First-principles data

r²SCAN+U gives MoMgRbF6 (Imma) a m_e* along b of 0.55 mₑ, an electron effective mass along c of 1.9 mₑ and an electron effective mass along the a axis of 2.0 mₑ.
r2SCAN meta-GGA predicts that Pt2Mg4Sr (P4_2/mnm) has a real part of the relative permittivity at 633 nm of -12 and an imaginary part of the dielectric function at 633 nm of 15.
r²SCAN+U predicts that Mn2CuRb3Cl9 (C2/m) has a conduction-band effective mass normal to the (001) plane of 0.48 mₑ, a m_e* along b of 0.66 mₑ and an electron effective mass along the a axis of 4.7 mₑ.
r2SCAN meta-GGA predicts that Ca2MgAu3Zn4 (P-4m2) has a spectral width of the indefinite-permittivity range of 0.00 eV and a ⟨ε_2^inter⟩ (800–2500 nm) of 38.
r2SCAN meta-GGA predicts that BaIn4Sn2 (P42/mnm) has an elastic tensor component C11 of 37.6 GPa, an elastic tensor component C12 of 35.7 GPa, an elastic tensor component C13 of 38.5 GPa, an elastic tensor component C33 of 48.5 GPa, an elastic tensor component C44 of 15.1 GPa and an elastic tensor component C66 of 14.7 GPa.
r²SCAN shifted to the HSE06 gap predicts that RbNTeO3F4 (P-1) has a static refractive index n(0) of 1.59, an electronic dielectric constant of 2.52, an index of refraction at 589 nm of 1.61, a double refraction at long wavelengths of 0.140, a birefringence (λ = 589 nm) of 0.153 and a reciprocal dispersive power of 41.
r2SCAN meta-GGA predicts that W4Nb4Ta3 (C2/m) has a calculated E_g^SOC of 0.00 eV.
r²SCAN+rVV10 gives iridium-193 Mössbauer spectra of IrTlK2Br6 (R-3) an isomer shift (IS) at the Ir site relative to Ir metal of -2.01 mm/s.
r2SCAN meta-GGA predicts that Y2Zn2Al (Immm) has a real part of the relative permittivity at 633 nm of -7.9 and an imaginary part of the dielectric function at 633 nm of 15.
r2SCAN meta-GGA predicts that Hf4VIr3 (I4/mmm) has a density of electronic states at ε_F of 0.60 per eV per atom.
r²SCAN+rVV10 predicts that MgFrBr3 (P6_3/mmc) has an electron eff. mass (ab plane) of 0.30 mₑ and an electron effective mass along c of 0.28 mₑ.
r2SCAN meta-GGA predicts that Au2AgBa2 (C2/m) has a V/N of 31.1 A^3/atom.
r2SCAN meta-GGA predicts that Be2PbK2F8 (R-3m) has a n(K 3p) per atom summed over filled states of 6.0, a K 3p-band center vs. VBM (occupied states) of -9.89 eV, a n(Pb 6s) per atom summed over filled states of 1.9, a Pb 6s-band center vs. VBM (occupied states) of -3.91 eV, a n(Pb 6p) per atom summed over filled states of 0.6 and a Pb 6p-band center vs. VBM (occupied states) of -2.73 eV.
HSE06 hybrid DFT predicts that Ca2Pd3Si (R-3m) has a calculated band gap E_g of 0.00 eV.
r2SCAN meta-GGA gives CaEuReH6 (F-43m) a volume magnetization μ_0M of 0.70 T.
r2SCAN meta-GGA predicts that Pt2Ni12Ge7 (P-6) has a density of states at the Fermi energy including spin-orbit interaction of 0.36 per eV per atom.
r2SCAN meta-GGA gives InRhRuSc (Pmmm) a n(In 5s) per atom summed over filled states of 1.0, a DOS-weighted average of E − E_F over occupied In 5s states of -6.43 eV, a n(In 5p) per atom summed over filled states of 2.2 and a DOS-weighted average of E − E_F over occupied In 5p states of -3.00 eV.
r2SCAN meta-GGA gives RuScY (P-62m) a ΔE_f of -0.40 eV atom⁻¹.
r2SCAN meta-GGA predicts that In2Pd2Ba (C2/m) has a bare conduction-electron plasma energy E_p of 4.36 eV, a lowest principal unscreened plasma frequency of 3.29 eV, an energy of the lowest plasmon mode of 9.51 eV, a plasmonic figure of merit −ε′/ε″ at 633 nm of 0.67, an absorptance averaged over the solar spectrum in the opaque limit of 38 % and a luminous transmittance T_lum for a 10 nm thin film of 39 %.
r2SCAN meta-GGA gives TaPt9In2 (P4/mmm) a shear modulus μ of 82.6 GPa, a modulus of elasticity in tension of 222 GPa, a ν of 0.34, a ρ of 18.7 g/cm³, a bulk modulus (K) of 233 GPa and a universal elastic anisotropy (A_U) of 0.32.
r2SCAN meta-GGA gives Sr2PtO4 (Pbam) a ∂E_g/∂p of 11.1 meV/GPa, a calculated derivative of the band gap with respect to ln V of -1.23 eV, a calculated direct-gap volume deformation potential a_V of -1.73 eV and a bulk modulus (K) of 111 GPa.
r2SCAN meta-GGA gives Ag9BS6 (P1) an electron effective mass m_n* (density of states) of 0.17 mₑ, a 300 K effective density of conduction-band states N_C of 1.8e+18 cm^-3, a CB1–CB2 separation of 1.94 eV, a m_h* of 1.6 mₑ, a hole DOS mass m_dh of 3.0 mₑ and an effective density of states in the valence band at 300 K of 1.3e+20 cm^-3.
r²SCAN+rVV10 gives Pb2Tl2Te3 (C2/m) a hole effective mass along a direction 20° from [10−1] of 0.17 mₑ, a hole effective mass along the b axis of 0.25 mₑ and a hole effective mass along a direction 21° from [101] of 3.7 mₑ.
r2SCAN meta-GGA gives NiFeMn2 (I-4m2) a n(Mn 3d) per atom summed over filled states of 5.7, a DOS-weighted average of E − E_F over occupied Mn 3d states of -3.05 eV, a n(Fe 3d) per atom summed over filled states of 6.7, a DOS-weighted average of E − E_F over occupied Fe 3d states of -2.76 eV, a n(Ni 3d) per atom summed over filled states of 8.8 and a DOS-weighted average of E − E_F over occupied Ni 3d states of -2.28 eV.
r2SCAN meta-GGA gives Rb2PdF6 (P63mc) an electron effective mass m_n* (density of states) of 23 mₑ, a 300 K effective density of conduction-band states N_C of 2.7e+21 cm^-3, a CB1–CB2 separation of 0.00 eV, a m_h* of 28 mₑ, a hole DOS mass m_dh of 38 mₑ and an effective density of states in the valence band at 300 K of 6e+21 cm^-3.
r2SCAN meta-GGA predicts that PdBaSi (P2_13) has an absorption cross section per particle volume (C_abs/V) for a small sphere immersed in water, 400 to 700 nm of 17 μm²/μm³ and an absorption cross section per particle volume (C_abs/V) for a small sphere immersed in water, 700 to 1350 nm of 6.6 μm²/μm³.
r²SCAN+rVV10 predicts that Bi2La6PTe3 (C2/m) has a DOS-weighted average of E − E_F over occupied Bi 6p states of -2.24 eV, a n(P 3p) per atom summed over filled states of 3.8, a DOS-weighted average of E − E_F over occupied P 3p states of -2.71 eV, a n(Te 5s) per atom summed over filled states of 1.6, a DOS-weighted average of E − E_F over occupied Te 5s states of -11.96 eV and a n(Te 5p) per atom summed over filled states of 4.4.
r²SCAN+rVV10 gives Sr5Ge2Bi2 (Cmce) a V/N of 34.6 A^3/atom.
r2SCAN meta-GGA gives RuNbP (Pnma) a K_0 of 267 GPa.
r2SCAN meta-GGA gives Ga3CuLa4 (P4/mmm) a n(La 5d) per atom summed over filled states of 2.2, a DOS-weighted average of E − E_F over occupied La 5d states of -1.80 eV, a n(La 4f) per atom summed over filled states of 0.2, a DOS-weighted average of E − E_F over occupied La 4f states of -1.07 eV, a n(Cu 3d) per atom summed over filled states of 9.7 and a DOS-weighted average of E − E_F over occupied Cu 3d states of -2.91 eV.
r2SCAN meta-GGA predicts that Mg10Si3O14F4 (Pnnm) has an elastic tensor component C44 of 96.7 GPa, an elastic tensor component C55 of 104 GPa and an elastic tensor component C66 of 92.1 GPa.
r2SCAN meta-GGA predicts that TaLaBa2O6 (C2/m) has a calculated smallest valence-to-conduction band separation at the same k-point of 4.24 eV and a calculated E_g^SOC of 4.12 eV.